Computed values

orthorhombic Ru₅AuGa₆ in Immm, no. 71, (001) surface, 6.4 Å thick film
functional: GGA-PBEsol
specific surface energy: 2.0 J m⁻²

monoclinic Ac₂Cu₂O₅ in C2/m, no. 12, (100) surface, 12.7 Å thick film
functional: HISS
remark: doubtful: it includes the strain energy of another functional's geometry
specific surface energy: 0.6 J m⁻²

rhombohedral MgCd₂HgTe₄ in R3m, no. 160, (112̄0) surface, 6.9 Å thick film
functional: HSE
specific surface energy: 0.3 J m⁻²

monoclinic Ag₅Cu₃ in C2/m, no. 12, (100) surface, 13.5 Å thick film
functional: DFT-LDA
remark: doubtful: it includes the strain energy of another functional's geometry
specific surface energy: 1.7 J m⁻²

orthorhombic RuSbP in Pmn2₁, no. 31, (100) surface, 12.1 Å thick film
functional: HSE
remark: doubtful: it includes the strain energy of another functional's geometry
specific surface energy: 1.6 J m⁻²

orthorhombic Y₂Co₂Zn in Immm, no. 71, (100) surface, 6.1 Å thick film
functional: HISS
remark: doubtful: it includes the strain energy of another functional's geometry
specific surface energy: 1.5 J m⁻²

monoclinic Au₄Cu₅Zn in C2/m, no. 12, (100) surface, 13.4 Å thick film
functional: HSEsol
remark: doubtful: it includes the strain energy of another functional's geometry
specific surface energy: 1.4 J m⁻²

hexagonal ZrCuSn in P6₃mc, no. 186, (112̄0) surface, 4.4 Å thick film
functional: HISS
remark: doubtful: it includes the strain energy of another functional's geometry
specific surface energy: 1.4 J m⁻²

orthorhombic La₂YRhPd₂Sn₃ in Amm2, no. 38, (010) surface, 6.5 Å thick film
functional: HSE
remark: doubtful: it includes the strain energy of another functional's geometry
specific surface energy: 1.1 J m⁻²

Y2RhSi2 in C2/m, (010) surface, 8.3 Å film
functional: HSE
remark: doubtful: it includes the strain energy of another functional's geometry
specific surface energy: 1.8 J m⁻²

trigonal Zr₂Ni₃CuGa₂ in P3m1, no. 156, (112̄0) surface, 10.2 Å thick film
functional: vdW-DF3-opt2
remark: doubtful: it includes the strain energy of another functional's geometry
specific surface energy: 2.1 J m⁻²

orthorhombic LaCrS₃ in Pnma, no. 62, (010) surface, 3.8 Å thick film
functional: r²SCAN
specific surface energy: 0.6 J m⁻²

La2PtGa in P21/m, (010) surface, 8.6 Å film
functional: r²SCAN+SOC
remark: doubtful: it includes the strain energy of another functional's geometry
specific surface energy: 1.0 J m⁻²

orthorhombic Cd₂HgSe₂Te in Imm2, no. 44, (100) surface, 11.0 Å thick film
functional: HSE
specific surface energy: 0.2 J m⁻²

monoclinic RbZnI₃ in C2/m, no. 12, (001) surface, 5.8 Å thick film
functional: SevenNet-0+D3(BJ) (machine-learned potential)
specific surface energy: 0.1 J m⁻²

Zr3IrNi2Zn3 in P-62m, (10-10) surface, 12.2 Å film
functional: SevenNet-l3i5 (machine-learned potential)
specific surface energy: 1.5 J m⁻²